B1 HfN by PBEsol → average DOS within approximately ±0.2 eV of the Fermi level 0.300 states/eV per atom, average band velocity magnitude at EF 11.00 10⁵ m/s
Ir3Pt (space group P63/mmc), (0001) surface, 4.5 Å film by LDA → average DOS within approximately ±0.2 eV of the Fermi level 1.314 states/eV per atom
WSi₂, (101)-oriented film, t ≈ 9 Å, outermost Si atoms replaced with Ge by r2SCAN → average DOS within approximately ±0.2 eV of the Fermi level 0.395 states/eV per atom
VTa₂C₃, (001)-oriented film, around 14 Å thick, {110} surface in the parent cubic setting, substitutional Hf on the outermost Ta sites by optB88-vdW → average DOS within approximately ±0.2 eV of the Fermi level 0.475 states/eV per atom